First-principles data

Ca5As4 (Cmce), holes
functional: HSE06+SOC
thermoelectric power (TEP) at 300 K with doping of 1e+18 per cubic centimetre: 453 μV K⁻¹
thermoelectric power (TEP) at 300 K with doping of 1e+19 per cubic centimetre: 259 μV K⁻¹
thermoelectric power (TEP) at 300 K with doping of 1e+20 per cubic centimetre: 94 μV K⁻¹
thermoelectric power (TEP) at 300 K with doping of 1e+21 per cubic centimetre: 29 μV K⁻¹

KSnAs (#186), electrons in the conduction band
functional: HSE06+SOC
thermoelectric power (TEP) at 600 K with doping of 1e+18 per cubic centimetre: -384 μV K⁻¹
thermoelectric power (TEP) at 600 K with doping of 1e+19 per cubic centimetre: -236 μV K⁻¹
thermoelectric power (TEP) at 600 K with doping of 1e+20 per cubic centimetre: -173 μV K⁻¹
thermoelectric power (TEP) at 600 K with doping of 1e+21 per cubic centimetre: -73 μV K⁻¹